Computed values

rhombohedral In4CuSb4S [R3m], lattice fixed to that of CdIn4Sb4S | DFT (PBEsol) | mean density of states in a window of roughly ±0.2 eV centred on EF 0.540 states/eV per atom